Computed values

Al₄PAsSb₂ [Cm] | PET-OMAD-S (machine-learned potential) | volume per atom 25.1 Å³/atom
Sr2TiNbO6 [P4/mmm] | PBE | volume per atom 12.8 Å³/atom